DFT results

With r2SCAN+D4, we obtain for Bi₄Cd₂O₇I₂ (P2₁, no. 4) a mass per unit volume of 7.65 g/cm³ and a decomposition energy (negative if stable) of 49 meV per atom.
With r2SCAN+rVV10, we obtain for Rb₂HfI₆ (rubidium hafnium iodide) (P4/mnc, no. 128) a mass per unit volume of 4.93 g/cm³, a decomposition energy (negative if stable) of -49 meV per atom and a cohesive energy of 3.28 eV/atom.
Calculations on Mg2Zn3Se5 (R3m) with r2SCAN meta-GGA yield a mass per unit volume of 4.41 g/cm³, a decomposition energy (negative if stable) of 15 meV per atom and a cohesive energy of 3.13 eV/atom.
Calculations on α-GeTe (R3m) with r2SCAN+rVV10 yield a mass per unit volume of 6.12 g/cm³, a decomposition energy (negative if stable) of 24 meV per atom and a cohesive energy of 3.33 eV/atom. When it is measured, the density is 6.2 g/cm³ (approximate) and the cohesive energy is 589 kJ/mol (heats of formation).
Calculations on Te₂SO₇ (Pmn2₁, no. 31) with r2SCAN+rVV10 yield a mass per unit volume of 4.65 g/cm³, a decomposition energy (negative if stable) of -45 meV per atom and a cohesive energy of 4.07 eV/atom. In the lab, Te2SO7 (Pmn21) shows a density of 4.61 g/cm³ (calculated from X-ray cell).
With r2SCAN+rVV10, we obtain for KGe₅As₅P₂ (P2₁/c, no. 14) a mass per unit volume of 4.10 g/cm³, a decomposition energy (negative if stable) of 19 meV per atom and a cohesive energy of 3.51 eV/atom.
With r2SCAN meta-GGA, we obtain for intermetallic Mn₃Pt (P-4m2, no. 115) a mass per unit volume of 10.25 g/cm³, a decomposition energy (negative if stable) of -88 meV per atom, a cohesive energy of 4.31 eV/atom and a N(EF) of 0.59 per eV per atom.
With r2SCAN+rVV10, we obtain for intermetallic PdIn (P6/mmm, no. 191) a mass per unit volume of 9.17 g/cm³, a cohesive energy of 4.09 eV/atom and a N(EF) of 0.383 per eV per atom.
Calculations on YRuPO (P4/nmm) with r2SCAN meta-GGA yield a mass per unit volume of 6.31 g/cm³, a decomposition energy (negative if stable) of -46 meV per atom, a cohesive energy of 6.40 eV/atom and a N(EF) of 0.30 per eV per atom.
Calculations on Na₂ZrBr₆ (sodium zirconium bromide) (P-31m, no. 162) with rev-vdW-DF2 yield a mass per unit volume of 3.70 g/cm³ and a decomposition energy (negative if stable) of -7 meV per atom.
Calculations on In₅Sb (indium antimonide) (P-42m, no. 111) with r2SCAN+rVV10 yield a mass per unit volume of 7.25 g/cm³, a cohesive energy of 2.67 eV/atom and a N(EF) of 0.40 per eV per atom.
Calculations on rock-salt NaCl (Fm-3m, no. 225) with r2SCAN+rVV10 yield a mass per unit volume of 2.25 g/cm³ and a cohesive energy of 3.37 eV/atom. In the lab, NaCl (Fm-3m) shows a density of 2.165 g/cm³ (rock salt) and a cohesive energy of 153 kcal/mol (six-coordinate structure).
Calculations on ZrN (zirconium nitride) (Pm-3m, no. 221) with r2SCAN meta-GGA yield a mass per unit volume of 7.72 g/cm³, a cohesive energy of 6.24 eV/atom and a N(EF) of 0.43 per eV per atom. In experiments on ZrN (cubic, Fm-3m), the cohesive energy is 7.51 eV per atom (atomization energy from thermochemical data at 298 K). In experiments on ZrN (fcc, Fm-3m), the density is 7.09 g/cm³.
Calculations on La2YbNi2 (Cmmm) with r2SCAN meta-GGA yield a mass per unit volume of 7.41 g/cm³, a decomposition energy (negative if stable) of 14 meV per atom, a cohesive energy of 4.06 eV/atom and a N(EF) of 0.89 per eV per atom.
Calculations on MgCrHf₂N₄ (magnesium chromium hafnium nitride) (I-4m2, no. 119) with r2SCAN meta-GGA yield a mass per unit volume of 9.42 g/cm³, a decomposition energy (negative if stable) of 33 meV per atom, a cohesive energy of 6.15 eV/atom and a N(EF) of 0.15 per eV per atom.
Calculations on NaLiNiH5 (Pmmm) with r2SCAN meta-GGA yield a mass per unit volume of 2.14 g/cm³, a decomposition energy (negative if stable) of 26 meV per atom, a cohesive energy of 2.64 eV/atom and a N(EF) of 0.08 per eV per atom.
With r2SCAN+rVV10, we obtain for Au₂P₃ (gold phosphide) (C2/m, no. 12) a mass per unit volume of 8.54 g/cm³, a decomposition energy (negative if stable) of -56 meV per atom, a cohesive energy of 3.80 eV/atom and a N(EF) of 0.02 per eV per atom.
Calculations on NaN₃ (sodium nitride) (I4/mcm, no. 140) with r2SCAN meta-GGA yield a mass per unit volume of 2.17 g/cm³, a decomposition energy (negative if stable) of 21 meV per atom and a cohesive energy of 3.97 eV/atom. As measured, NaN3 (F5_1, trigonal, R-3m) has a density of 1.846 g/cm³.
With r2SCAN+rVV10, we obtain for NiCrI₅ (nickel chromium iodide) (Cm, no. 8) a mass per unit volume of 5.59 g/cm³ and a cohesive energy of 2.71 eV/atom.
With rev-vdW-DF2, we obtain for SnGeSe₂ (Cm, no. 8) a mass per unit volume of 5.74 g/cm³ and a decomposition energy (negative if stable) of 13 meV per atom.
With r2SCAN meta-GGA, we obtain for Ba₈PbP₄ (barium lead phosphide) (I-4, no. 82) a mass per unit volume of 4.75 g/cm³, a cohesive energy of 3.55 eV/atom and a N(EF) of 0.554 per eV per atom.
With r2SCAN+rVV10, we obtain for AgZnGaTe₃ (silver zinc gallium telluride) (C222₁, no. 20) a mass per unit volume of 5.88 g/cm³, a decomposition energy (negative if stable) of 8 meV per atom and a cohesive energy of 2.94 eV/atom.
With r2SCAN meta-GGA, we obtain for Rb₃Nb(O₂)₄ (I-42m, no. 121) a mass per unit volume of 3.95 g/cm³, a decomposition energy (negative if stable) of 79 meV per atom and a cohesive energy of 4.14 eV/atom.
With r2SCAN meta-GGA, we obtain for HfGeTe (P4/nmm) a mass per unit volume of 9.77 g/cm³, a decomposition energy (negative if stable) of 32 meV per atom, a cohesive energy of 4.90 eV/atom and a N(EF) of 0.13 per eV per atom. Experimentally, HfGeTe (P4/nmm) has a density of 9.88 g/cm³ (tetragonal, X-ray density).